First-principles data

rhombohedral Cd₃Be₂S₅ (space group R3m) by PET-OMat-S (machine-learned potential) -> elastic constant C44 21.50 GPa